MACE-MPA-0 (machine-learned potential) predicts that cubic Al4CaMg [F-43m] has a lowest zone-center optical phonon frequency (negative if imaginary) of 138.7 1/cm.
rVV10 predicts that C14H14Cl2N2OZn [P-1] (at 1 GPa) (remark: doubtful: the cell isn't fully relaxed) has a computed electronic band gap of 1.74 eV.
AM05 predicts that tetragonal AgMgPd2 [P4/mmm] has a Debye temperature from elastic constants of 292.3 K.
DFT (r2SCAN) predicts that stannite-type Ag2S4SnZn (pressure: 3 GPa) has a computed min. direct gap of 0.740 eV.
hybrid DFT (HSE06) gives tetragonal Mo8Pd [I4/mmm] a computed electronic band gap of 0.00 eV.
DFT-PBEsol gives monoclinic Ag2Se2SnTe2Zn [C2] a cell volume per atom of 28.2 Å^3/atom.
DFT (r2SCAN) gives trigonal Ga5InPSb5 [P3m1] a G_VRH of 32.17 GPa, a Young's modulus (Voigt–Reuss–Hill average) of 80.44 GPa, an elastic constant C11 of 99.00 GPa, an elastic constant C12 of 33.15 GPa, an elastic constant C13 of 26.08 GPa and an elastic constant C33 of 115.0 GPa.
PET-OMAD-S (machine-learned potential) predicts that orthorhombic InPd2Pt3 [Fddd] (ε_biax = -1% in the (001) plane) has an E_strain of 2.832 meV per atom and a mean in-plane stress (negative in compression) of -2.885 GPa.